Simulation summary

1. reaction Ru(C2H5)Cp(CO)2* → Ru(C2H5)Cp(CO)* + CO* on Ru(10-15) precovered with 8.9 CO per nm², 1.69 nm² surface supercell: rev-vdW-DF2 r(Ru···C) of the scissile bond in the transition structure 2.72 Å, magnitude of the imaginary frequency at the transition state in the rigid-slab approximation 196 cm^-1, net atomic Bader charges summed over the adsorbate in the transition state -0.56 e, zero-point energy correction to the forward activation energy -0.04 eV